| compound | symmetry | case | theory | remark | result |
|---|---|---|---|---|---|
| ilmenite-type TiMgO3 | - | interstitial O | r2SCAN with HSE06 band edges | further charges may be stable | free-to-bound emission linewidth at 300 K (hole capture in charge state -2) 0.71 eV |
| C15 Rh2Lu | - | (100) surface, top layer a half layer of Lu, then 2 Rh | r2SCAN | - | E_surf 1.97 J m-2 |
| monoclinic ZrO2 | P21/c | C on O's site next to Ga on Zr's site | r2SCAN | - | minimum energy found with respect to the nearest pair for charge -3 and defect–defect distance 3.88 Å 0.44 eV; minimum energy found with respect to the nearest pair for charge -3 and defect–defect distance 4.05 Å 0.65 eV; minimum energy found with respect to the nearest pair for charge -3 and defect–defect distance 4.27 Å 0.40 eV; minimum energy found with respect to the nearest pair for charge -3 and defect–defect distance 4.4 Å 0.44 eV; minimum energy found with respect to the nearest pair for charge -3 and defect–defect distance 4.47 Å 0.63 eV; minimum energy found with respect to the nearest pair for charge -3 and defect–defect distance 4.52 Å 0.48 eV |
| Zr2SiAsSe2 | P-4m2 | - | r2SCAN+rVV10 | - | mean atomic volume 18.9 Å³ per atom |